First-principles data

[r2SCAN+rVV10] polar orthorhombic (space group No. 29) Hf0.5Zr0.5O2 co-substituted with Ga (3.12% of cation sites) and Sc (3.12% of cation sites) plus compensating O-site vacancies (1.56% of O sites), stress-free, one quasi-random Hf15Zr15GaScO63 cell, uniform polarization reversal with the polar and spacer layers swapping roles (remark: not checked against measurements; the band's highest image may be no saddle; another path to the same state is lower): polarization switching barrier = 101.4 meV per formula unit
[DFT-PBEsol] polar orthorhombic Pca2_1 phase of ZrO2 with 12.5% of its cations replaced by Y clustered on neighbouring sites and 3.12% of its O sites vacant for charge compensation, stress-free, Zr28Y4O62 cell, uniform polarization reversal with oxygen crossing the cation planes, through Pbcm (remark: not checked against measurements; the polar phase is strongly distorted): polarization switching barrier = 156.9 meV per formula unit, ΔE between final and initial polarization states, E_final − E_initial, with dopants kept on their original sites = 10.9 meV per formula unit, half of the polarisation reversal 2P_s along the c-axis = 73.1 μC/cm2
[DFT (LDA)] polar orthorhombic HfO2 with Ce substituting for 9.38% of the cations, stress-free, one quasi-random Hf29Ce3O64 cell, uniform polarization reversal through the tetragonal structure (remark: not checked against measurements): polarization switching barrier = 54.0 meV per formula unit, ΔE between final and initial polarization states, E_final − E_initial, with dopants kept on their original sites = 3.4 meV per formula unit, half of the polarisation reversal 2P_s along the c-axis = 52.4 μC/cm2
[DFT-r2SCAN] B-substituted wurtzite AlN (25% of all cation sites) with neighboring c-plane cation layers filled one by one, stress-free, Al36B12N48 cell, uniform polarization reversal through the layered hexagonal structure (remark: not checked against measurements): polarization switching barrier = 565.5 meV per formula unit, ΔE between final and initial polarization states, E_final − E_initial, with dopants kept on their original sites = -0.1 meV per formula unit